The (110) surface of Au8Ag3In2 [Cmmm] (21.0 Å film) was studied in AM05, where its work function φ equals 4.4 eV.
orthorhombic Ru6GeSi5 [Pmmm, orthorhombic] was studied in TPSS, where its average DOS within approximately ±0.4 eV of the Fermi level equals 0.168 states/eV per atom.